formula & case & functional & remark & result \\
\hline
substrate-free HfO$_2$ film 6 cation layers thick, cut parallel to the (010) plane of the monoclinic P21/c crystal & 1 O removed per 26 Å² of each surface, with 2 F added in place of each & HSE06 on r2SCAN+rVV10 geometries & not checked against measurements & γ$_{surf}$ (mean of both faces, relative to the crystal and free HF and H2O at 0 K) 0.25 J/m2; relative energy (references: monoclinic P21/c bulk, free HF and free H$_2$O, 0 K) 69.2 meV per cation; E$_{sub}$ per substitution of 2 F for one O on the pristine slab, using HF and producing H$_2$O (negative when energetically favoured) -1.938 eV; unsigned vacuum potential jump ΔV$_{vac}$ between opposite faces 0.00 eV; change in ionization potential relative to the bare film (from the bulk VBM, averaged over both surfaces) 0.08 eV \\
free-standing (101) slab of polar orthorhombic (Pca21) ZrO$_2$ with 8 cation layers & polar direction c, strained +1.5% along both in-plane directions, compensating ions added per 38 Å² cell: 1 OH⁻ on the positive side, 1 H⁺ on the negative side & one-shot HSE06 on r2SCAN+rVV10 orbitals and geometries & not checked against measurements & γ$_{surf}$ (mean of both faces, relative to the equally strained crystal and free H2O at 0 K) 1.12 J/m2; energy relative to the bulk monoclinic (P21/c) phase without strain and free H2O at 0 K 416.3 meV per cation; energy of the corresponding bulk at the same strain with respect to unstrained monoclinic (P21/c) bulk 81.5 meV per cation; reaction energy relative to the bare film per pair of charges added to the surfaces, with uptake of H$_2$O (negative if favorable) -2.794 eV \\
free-standing (010) slab of polar orthorhombic (Pca21) Hf$_{0.5}$Zr$_{0.5}$O$_2$ with 12 cation layers & polar axis along c, alternating Hf and Zr planes, clean surfaces & LDA on r2SCAN+rVV10 geometries & not checked against measurements & γ$_{surf}$ (mean of both faces) 2.02 J/m2; energy difference E − E$_m$ (m: bulk monoclinic P21/c phase) 322.4 meV per cation; E$_{rel}$ of the parent crystal (reference: bulk monoclinic P21/c) 43.3 meV per cation; unsigned vacuum potential jump ΔV$_{vac}$ between opposite faces 0.00 eV \\